[ωB97M-V/SMD//B3LYP-D4] aq. HO₂⁻ oxidation of GeH₂(SiH₃)-SiH₃ (Ge-Si bond, cluster model for SiGe), 3 further explicit waters, etchant at 1 mol/L, multistep oxidation (remark: this method missed its lab check; ωB97M-V's barriers for Ge and SiGe are far above those from measured etch rates): Gibbs free energy of activation ΔG‡ at 25 °C for the greatest climb from the reactants or any previously reached minimum = 44.2 kJ/mol, log10 of the per-bond transition state theory rate in s⁻¹ at 25 °C in 1 M etchant = 5.0, log10 k_Eyring (second order, per bond, k in L mol⁻¹ s⁻¹, dilute limit, 25 °C) = 5.0
[HSE06 (relaxed in HSE06)] N occupying the oxygen site in underdense a-InGaZnO₄ (ρ = 4.75 g cm⁻³), at an O site originally bonded to Ga at 1.82 Å, In at 2.06 Å, In at 2.11 Å (remark: a learned potential made the glass; not checked against measurements, and a related check on crystals missed; the RPA puts such levels lower in energy; one site in one model): trap depth E_c − E_t (+1/-1) = 0.70 eV
[r²SCAN+rVV10//rev-vdW-DF2] reaction Ti(N(CH3)2)2(Cp)* → Ti(N(CH3)2)(Cp)* + N(CH3)2* on Al-terminated γ-TiAl(110) (remark: the same calculation in rev-vdW-DF2 missed its lab check; the energy of spin polarization is rev-vdW-DF2's; the program warned about an electronic state; the slab's lower magnetic state isn't used): activation barrier relative to the adsorbed reactant = 0.71 eV
[r²SCAN] monoclinic hafnium(IV) oxide, selenium on the oxygen site, on the O site with 4 Hf neighbours at a mean 2.20 Å, net spin 0 μB at charge +6 and 1 μB at charge +5, in a metastable form at charge +6 (remark: it has rearranged away from the named sites; one charge is never the lowest (negative U); an unsure charge correction; one vibration describes it poorly; one charge would lose its carrier to a band; from an extrapolated curve; such barriers missed their lab check, and real ones can be far lower): classical thermal barrier for electron capture from the 1D configuration-coordinate model, starting charge state +6 = 0.56 eV
[GGA-PBEsol] boundary between matrix and twin for (321) twinning in C11b-phase WSi₂ (remark: not checked against measurements): work of separation = 3.77 J/m^2
[harmonic transition-state theory on RPBE//rev-vdW-DF2] the reaction CH2CCH* + O* → CHCCH* + OH* on Mo(321): log10 of the forward rate constant in site⁻¹ s⁻¹ at 200 °C and unit coverages = -2.8, log10 of the forward rate constant in site⁻¹ s⁻¹ at 300 °C and unit coverages = -0.1, log10 of the forward rate constant in site⁻¹ s⁻¹ at 400 °C and unit coverages = 1.8, base-10 logarithm of the per-site reverse rate constant in s⁻¹ at 300 °C and unit coverages = 1.6
[DD-PBE0 on HSE06 geometries] disilicon dinitride oxide (Cmc2₁), nitrogen–silicon divacancy, charge 0, spin 1/2, about C1 symmetry, nucleus: Si with 1 O at 1.62 Å and 3 N at 1.72 to 1.74 Å, 4.26 Å from the atom with the most spin (remark: the isotropic part lacks core polarization): ²⁹Si Fermi contact term = 1.74 MHz, ²⁹Si anisotropic HFCC A_aniso (A∥ = A_iso + 2A_aniso) = -0.17 MHz
[HISS] fluorine-on-oxygen substitutional defect in amorphous indium-gallium-zinc oxide (In:Ga:Zn molar ratio of 2:1:1), at an O site originally bonded to In at 2.10 Å, In at 2.17 Å, In at 2.19 Å, In at 2.38 Å, Fermi level at the conduction band minimum, against ½F2 and ½O2 (remark: a learned potential made the glass; not checked against measurements; one site in one model): E_form, charge state +1 = -0.26 eV
[HSE] low quartz (silicon(IV) oxide), nitrogen interstitial defect, in its lowest form at each charge (remark: the supercell may bias an open shell's anisotropy; not checked against measurements): minimum principal component of the elastic dipole tensor for q = 0 (positive = expansive) = 0.1 eV, intermediate eigenvalue of the elastic dipole tensor in charge state 0 (positive for lattice expansion) = 2.6 eV, largest principal value of the elastic dipole tensor in charge state 0 (positive for lattice expansion) = 3.8 eV
[PBEsol (partly with r²SCAN force constants) + T-matrix and Boltzmann transport] 4H-carborundum (P6₃mc), magnesium on the silicon site, 4H polytype, quasi-cubic (k) Si site, charge -2, no free-carrier scattering, 1e20 defects/cm³, averaged over directions (remark: the same calculation in r2SCAN missed its lab check on dopants that give free carriers; the defect's scattering is probably a little low): κ_lat(200 K) = 542 W/(m K), κ_lat(400 K) = 198 W/(m K), κ_lat(600 K) = 125 W/(m K)
[HSE06+rVV10 on r²SCAN+rVV10 geometries] Sb adatom on a free-standing 1H-WS₂ monolayer with a V_S2 column vacancy (top and bottom S of the same column missing) (remark: the same calculation in r2SCAN+rVV10 missed its lab check; a lower state that displaces an atom of the sheet isn't counted): depth of the deepest binding site below the free-atom energy (positive if bound) = 3.07 eV, ΔE_min (ref. adatom on pristine sheet) = -2.79 eV
[r²SCAN] amorphous phase of In-Ga-Zn-O with 1:1:4 cation stoichiometry, O atom (bonded to 1 In, 1 Ga and 1 Zn; 2.84 Å from the defect) at interstitial H (charge -1; as H on metal; nearest metals Ga at 1.5 Å, In at 2.3 Å, Zn at 2.5 Å, Zn at 2.5 Å and Zn at 3.1 Å) (remark: not checked against measurements; a learned potential made the glass; usually not the lowest form at this charge; includes a lasting rearrangement of the glass; without the cell's charged background, about 0.2 eV higher per unit of positive charge; with the core hole its sign may differ): O 1s XPS binding energy shift (initial-state approximation) referenced to the mean of all O sites in the defect-free film = -0.46 eV, defect-induced initial-state shift in the O 1s binding energy of the same atom = -0.02 eV
[RPBE//r²SCAN+rVV10] Br/NiSi(010) (coverage 0.9 atoms nm⁻², clean starting surface, Pnma cell with b shortest), 1.13 nm² cell (remark: the starting surface has a lower form): Φ = 4.71 eV, work function change relative to the unmodified surface = 0.17 eV
[r²SCAN+rVV10] wurtzite cadmium monosulfide (P6₃mc), antimony on the cadmium site: number of unpaired electrons in the +3 charge state = 0.0, number of unpaired electrons in the +2 charge state = 1, number of unpaired electrons in the +1 charge state = 0.0, Sb site-projected magnetic moment inside the PAW augmentation sphere, defect charge +2 = 0.11 μ_B
[GGA-PBEsol] copper (Fm3̄m), atomic fluorine adsorbed on the (111) surface, unreconstructed, with the A step (close-packed, with a square microfacet), on the vicinal (557) surface with terraces 12.4 Å wide, one F per 7.6 Å of step, with F at the step, in an fcc hollow, bonded to 1 Cu of the step's edge and 2 Cu of the terrace: z − z(unrelaxed step edge) = 1.38 angstrom, lateral position relative to the bulk-terminated step edge (lower-terrace side positive) = -1.38 angstrom, nearest F–Cu separation = 2.03 angstrom
[r²SCAN] zincblende Si₀.₅Ge₀.₅, tantalum interstitial defect, an ordered alloy, in the lowest form on its migration path (remark: not checked against measurements): Ω_rel at q = 0 = 9.6 Å^3
[r²SCAN+rVV10 on rescaled rev-vdW-DF2 geometries] Mo in place of one Ti atom 2.2 Å below the TiN(100) surface (remark: the same calculation in rev-vdW-DF2 missed its lab check on pure metals): E_f(Mo_Ti) with respect to solid Mo and Ti = 3.08 eV, energy change on moving the impurity to this site from an equivalent site 4.2 Å below the surface = -0.31 eV
[DD-PBE0 on HSE06 geometries] elemental silicon, gallium-vacancy complex, charge -1, spin 1, about C3v symmetry, nucleus: Si with 4 Si at 2.36 to 2.37 Å, 3.98 Å from the atom with the most spin, mean of 3 alike: spin-up minus spin-down electron count in the atom's Voronoi cell = 0.025 electrons
[r²SCAN] amorphous phase of In-Ga-Zn-O with 1:3:2 cation stoichiometry, Ga atom (bonded to 4 O at 1.84 to 1.86 Å), defect-free, quenched sample 2 (remark: such values missed their lab check; a learned potential made the glass): NQCC C_Q for Ga-71 = 13.6 MHz, EFG asymmetry parameter η = 0.43
[ωB97M-V//PBE0-D3(BJ)] gas-phase reaction Si(NMe2)3(OEt) → SiH(NMe2)3 + MeCHO (remark: not checked against measurements): ΔH‡ (298 K), one step = 298.4 kJ/mol, Gibbs activation energy of the one-step reaction at 298 K and 1 bar = 302 kJ/mol, Gibbs activation energy of the one-step reaction at 500 K and 1 bar = 304 kJ/mol, Gibbs activation energy of the one-step reaction at 700 K and 1 bar = 305 kJ/mol
[HSE06 on r²SCAN+rVV10 geometries] Sn-doped polar orthorhombic (Pca2_1) ZrO₂ with Sn on 6.25% of the cation sites and uncompensated vacancies on 1.56% of the O sites, stress-free, one quasi-random Zr30Sn2O63 cell (remark: not checked against measurements): calculated band gap E_g (counting any defect levels) = 3.43 eV
[harmonic transition-state theory on optB88-vdW//rev-vdW-DF2] elementary step CH₃NC(CH)O* + * → CH₃NC(C)O* + H* on Ru(101̄1) (remark: the same calculation in rev-vdW-DF2 missed its lab check on barriers): log10 of the rate constant of the forward reaction in s⁻¹ at 200 °C = 7.9, log10 of the rate constant of the forward reaction in s⁻¹ at 300 °C = 8.9, log10 of the rate constant of the forward reaction in s⁻¹ at 400 °C = 9.7, base-10 logarithm of the per-site reverse rate constant in s⁻¹ at 300 °C and unit coverages = 5.4
[r²SCAN] amorphous oxide of Ga and Zn in the atomic ratio 2:1, H atom (neighbours Ga at 1.79 Å (which has 4 O), Ga at 1.79 Å (4 O); nearest O at 2.49 and 2.50 Å) at an O vacancy holding one H (charge +1; as H on metal; the missing O was bonded to 3 Ga; nearest metals Ga at 1.8 Å, Ga at 2.0 Å, Ga at 2.3 Å, Zn at 3.2 Å and Ga at 3.3 Å) (remark: such values missed their lab check, which had only other elements; a learned potential made the glass): ²H quadrupolar coupling constant (C_Q) = 0.053 MHz, EFG asymmetry parameter η = 0.28
[HSE] β-trisilicon tetranitride, sulfur on the nitrogen site, on the N site with 3 Si neighbours at a mean 1.74 Å, net spin 1 μB at charge -2 and 0 μB at charge -3, in a metastable form at charge -3 (remark: it has rearranged away from the named sites; one charge is never the lowest (negative U); such energies were too low in their lab check): vertical photoluminescence energy for electron capture at charge -2 = 0.23 eV, Franck-Condon photoionization energy for electron release from charge -3 = 2.31 eV, vertical PL energy, valence band hole captured by the defect at q = -3 = 3.46 eV, vertical photoionisation energy for hole release from charge state -2 = 5.54 eV
[B2GP-PLYP-D3(BJ)//ωB97X-D3(BJ)] CH₂FCN → CHFCN + H (gas phase), parent molecule: fluoroacetonitrile (remark: not checked against measurements): bond dissociation energy (BDE) at 0 K = 3.87 eV
[optB88-vdW//rev-vdW-DF2] Al(CH3)2F adsorbed on Al/Rh-terminated RhAl(110) (remark: the same calculation in rev-vdW-DF2 missed its lab check): adsorption energy E_ads (negative = bound) = -1.68 eV, formation energy referenced to solid Al and gas-phase CH₄, HF and H₂ = -2.02 eV
[r²SCAN on r²SCAN+rVV10 geometries] gaseous bis(tert-butylamino)silane (SiH2(NHtBu)2), Si atom (bonded to 2 H and 2 N), isolated molecule: ground-state Bader charge of Si = 2.88 e, Q_Bader of Si (final state, incl. core-hole charge) = 2.44 e
[PBE0-D3(BJ)//ωB97X-D3(BJ)] gas-phase dissociative electron attachment e⁻ + TiCpBr2 → TiCpBr⁻ + Br (remark: not checked against measurements; a ground state's spin is unsure): E_th (thermochemical, 0 K) = 3.05 eV
[r²SCAN] 2H-WS2 (P63/mmc), Nb on W's site, 2H polytype, at the measured lattice, charge -1: S Bader charge (mean of 6 atoms, 2.4 Å from defect centre) = -0.74 e, W Bader charge (mean of 6 atoms, 3.2 Å from defect centre) = 1.33 e, S Bader charge (mean of 3 atoms, 4.0 Å from defect centre) = -0.69 e
[optB88-vdW//rev-vdW-DF2] surface reaction TiCl₄* + AlCl₃* ⟶ AlCl₄* + TiCl₃* on the Al-terminated Al₃Ti(110) slab (remark: this method puts whole depositions too far uphill): ΔE_r (each adsorbed species calculated separately) = 0.75 eV
[LAK on r²SCAN geometries] amorphous phase of In-Ga-Zn-O with 2:3:1 cation stoichiometry, Ga atom (bonded to 5 O; 3.53 Å from the defect) at an O vacancy (charge 0; the missing O was bonded to 1 In and 2 Ga; nearest metals Ga at 1.4 Å, Ga at 1.7 Å, In at 2.3 Å, Ga at 3.5 Å and Zn at 3.6 Å) (remark: such values missed their lab check; a learned potential made the glass): NQCC C_Q for Ga-71 = 15.3 MHz
[ωB97M-V//ωB97X-D3(BJ)] gaseous Si(nPr), name: propylsilicon: Si 3p character of the excess-electron orbital in the relaxed anion = 96 %, rms radius of the added electron's orbital at the anion equilibrium geometry = 2.0 angstrom